Calculated properties

formula & space group & system & functional & remark & result \\
\hline
Ti-Ta-Nb compound TiTaNb$_{3}$ & C2/m, monoclinic & - & TM & - & electronic DOS in a window of about ±0.2 eV centered on the Fermi energy 1.516 states/eV per atom \\
(11$\bar{2}$0) Mo$_{2}$CSi surface & P$\bar{6}$m2, hexagonal & film thickness 7.4 Å & r²SCAN+SOC & - & electronic DOS in a window of about ±0.2 eV centered on the Fermi energy 0.536 states/eV per atom \\
KAuTe$_{2}$ (potassium gold telluride) & P4/mbm, tetragonal & (100) facet, film thickness 8.0 Å & WC & - & E$_{vac}$ − E$_{VBM}$ 5.31 eV \\
In$_{6}$AlP$_{6}$As & R3m, rhombohedral & $\mathrm{Zn_{In}}$ (site 1 of 6), site fraction 1/18 & r2SCAN & doubtful & ΔE$_{sub}$ 0.71 eV \\
InGa$_{3}$Al$_{2}$As$_{6}$ (indium gallium aluminum arsenide) & P1, triclinic & - & HSE06 & - & calculated width of the largest electronic gap close to E$_{F}$ 1.254 eV; calculated occupied-unoccupied gap 1.254 eV \\
MnCoNi2 & P4/mmm & Ti substituting for Mn, 1 in 8 & r2SCAN & doubtful & electronic DOS in a window of about ±0.4 eV centered on the Fermi energy 0.632 states/eV per atom; DOS spin polarization near E$_{F}$ -44.60 %; M$_{tot}$ per cell 49.1 μB; largest single-site spin moment (m$_{max}$) 3.627 μB \\
Ga4Al3Sb7 & R3 & neutral Cu interstitial, 28-atom cell, from the pure elements & PET-MAD-S 1.6 (machine-learned potential) & - & E$_{f}$ 1.25 eV \\
Zr4N3 & P-1 & O substituting for N (site 1 of 2), 1 in 12 & PBEsol & - & electronic DOS in a window of about ±0.4 eV centered on the Fermi energy 0.387 states/eV per atom \\